Within r²SCAN, an In atom (with a share of the trapped electrons; neighbours O at 2.10, 2.19, 2.23 and 2.28 Å; nearest metal Ga at 2.62 Å; 4.56 Å from the defect) at interstitial H (charge -1; as a hydroxyl; nearest metals Ga at 2.5 Å, Ga at 2.5 Å, Ga at 2.6 Å, Ga at 2.6 Å and Ga at 3.0 Å) in amorphous In-Ga oxide (In:Ga = 1:5) (remark: a learned potential made the glass; metals trap two of the electrons, and in HSE06 such forms are almost never as stable as charge +1) is found to have a Δns in the atomic sphere relative to the same atom without the defect of 0.07.
Within transition-state theory on RPBE//r²SCAN+rVV10, the reaction N-H* + TiBr4 → N-TiBr3* + HBr (first ligand exchange) on TiN(111), with a full layer of NH in the places of the next N (surface cell area 0.93 nm²) (remark: r2SCAN+rVV10 missed its lab check on barriers; a higher saddle may lie on the way; a lower path may exist) is found to have a log10 of the rate constant in s⁻¹ from the adsorbed state at 400 °C of 0.5.
Within rev-vdW-DF2//r²SCAN+rVV10, the reaction O-H* + Sb(OEt)3 → O-Sb(OEt)2* + EtOH (first ligand exchange) on hydroxylated alpha-Al2O3 (0001) surface with 15.3 bridging OH groups per square nanometre (surface cell area 1.37 nm²) (remark: r2SCAN+rVV10 missed its lab check on barriers) is found to have a highest minimum-to-saddle barrier of 0.62 eV, a saddle-point energy relative to the separated reactants of -0.53 eV, a reverse activation energy, taken as the largest rise from a minimum to a saddle point of 0.00 eV and an effective energy barrier including the desorption step (largest climb from any state to any later state) of 0.66 eV.
The Ge–Ti complex (GeAl–TiAl) in AlN (charge +1, spin 1/2, about Cs symmetry, nucleus: Al with 4 N at 1.85 to 1.94 Å, 3.19 Å from the atom with the most spin, mean of 2 alike) was studied in PBEsol on HSE06 geometries, where its e²qQ/h of ²⁷Al equals 5.49 MHz and its Voronoi spin population of the atom equals 0.008 electrons.